Simulation summary

## Si on C's site near the interface of nitrided SiO2 on the polar faces of 4H-SiC, 0.4 Å into the 4H-SiC from interface 2, the C face, (000-1), of 4H-SiC against nitrided SiO2, at a site bonded to 1 O + 3 Si
HSE06 results
remark: one site in one model; a charge may be bound only by the small cell
net spin moment (charge state -2): 0.00 μB
length of the Si atom's shortest bond, to O (charge state -2): 1.631 Å
intrinsic atomic orbital (IAO) charge of the Si atom (charge state -2): 0.39 e

## amorphous In-Zn oxide (In:Zn = 1:3), Zn atom (bonded to 4 O; 2.44 Å from the defect) at interstitial H (charge -1; as H on metal; nearest metals Zn at 1.7 Å, Zn at 1.8 Å, Zn at 2.4 Å, Zn at 3.0 Å and Zn at 3.3 Å)
r2SCAN results
remark: not checked against measurements; a learned potential made the glass; it may ionize in a larger cell; usually not the lowest form at this charge; without the cell's charged background, about 0.2 eV higher per unit of positive charge; with the core hole its sign may differ
initial-state Zn 1s binding-energy shift (relative to its element's mean in the defect-free film): 0.02 eV
initial-state Zn 1s binding-energy shift (relative to the same atom without the defect): 0.08 eV

## Pb-doped InGaZnO4 (R3m, 6.25% of Ga sites, 7.7×10²⁰ cm⁻³), crystalline, Ga and Zn in distinct layers, ordered neutral dopants, lattice constants fixed at pristine r2SCAN values, SOC neglected
r2SCAN results
remark: not checked against measurements; its carriers are neither clearly free nor bound
calculated mean energy of the majority-spin Pb s level in the gap (above the valence band edge): 1.39 eV
calculated bottom of the majority-spin Pb s level in the gap (above the valence band edge): 1.32 eV
calculated top of the majority-spin Pb s level in the gap (above the valence band edge): 1.44 eV
filling of the majority-spin Pb s level in the gap: 96 %
share on Pb of the majority-spin Pb s level in the gap: 32 %

## bare Co(0001), surface Co atom (bonded to 9 Co, and to C and O of the adsorbate; level with the adsorbate-free surface's top heavy atom) beside intact adsorbed CF3COOH, coverage 1.19 per nm²
RPBE ΔSCF on r2SCAN+rVV10 geometries results
remark: its lab check passed, but had no case like this; about the mean of a spin-split line
core-level Co 2p3/2 binding-energy shift (relative to the substrate's own line): 0.01 eV

## dissociation of adsorbed Si2Cl6 into 2 adsorbed SiCl3 on the Si-terminated NiSi2(111) surface precovered with 15.6 Si per nm², slab area 1.15 × 10⁻¹⁴ cm² per cell
RPBE//rev-vdW-DF2 results
remark: a lower path, on which other bonds change too, may exist; only an estimate, as no saddle converged; further bonds break past the saddle; the reactant is unbound in this method, so this means little
activation barrier from the adsorbed reactant: 2.95 eV

## RuAl (space group Pm-3m), F-O pair (F off-centre on a vacant Ru site and interstitial O), CsCl type structure, 108-site supercell, 2.60 Å apart, sharing no host neighbours, F beside 2 Al, O beside 2 Al
r2SCAN results
shortest O-Al distance: 1.78 Å

## wurtzite GaN (space group P63mc), S_N-Li_Ga complex, charge +1, spin 1, about Cs symmetry, nucleus: Ga with 4 N at 1.92 to 1.98 Å, 1.98 Å from the atom with the most spin, mean of 2 alike
PBEsol on HSE06 geometries results
quadrupole coupling eQVzz/h of ⁶⁹Ga: 14.4 MHz
net spin on the atom (in its Voronoi cell): 0.003 electrons

## Aurivillius-phase SrBi2Ta2O9 (space group Cmc21), interstitial Mg
r2SCAN with HSE06 band edges results
remark: a further charge may be stable; a lower state may be missing
highest stable charge: 2 e
lowest stable charge: 0.00 e

## single Sb atom adsorbed on monolayer 1T-PtSe2
r2SCAN+rVV10 results
remark: this method missed its lab check on barriers; may depend on the cell and k-mesh
hopping diffusion barrier in the easiest direction: 0.747 eV

## GeS2 glass, reaction Ge-S + H2 → Ge-H + H-S of one molecule with one Ge-S bond, attack on Ge bonded to 4 S, cleaving one typical 2.26 Å bond to S that bridges 2 Ge at 83°
rev-vdW-DF2 on r2SCAN+rVV10 geometries results
remark: the same calculation in r2SCAN+rVV10 missed its lab check on reaction energies; a learned potential made the glass
reaction energy (from the free gas and the empty glass, negative if favourable): 0.50 eV

## amorphous phase of In-Ga-Zn-O with 2:3:1 cation stoichiometry, O atom (bonded to 2 Ga and 1 Zn at 1.85 to 1.98 Å), defect-free, melt-quenched sample 4
HSE06 on r2SCAN geometries results
remark: such values missed their lab check; a learned potential made the glass
quadrupole coupling C_Q of ¹⁷O: 5.97 MHz

## AlCl3* → AlCl2* + Cl* reaction on dmap-precovered (2.4 dmap/nm²) NiAl(110) with Al/Ni termination, 1.64 nm² cell, dmap: 1-dimethylamino-2-propoxide
harmonic transition-state theory on rev-vdW-DF2 results
remark: this method missed its lab check on clean surfaces' barriers; the layer has a lower arrangement that the search missed; the saddle has no imaginary mode on a rigid slab; the layer rearranges into a higher form than its reference, and a lower one may exist; any barrier to entering the layer is left out; may be too fast, as any rise to the separated fragments isn't counted
log10 of the reaction probability per collision from the gas (300 °C, if the layer doesn't block it): 0.0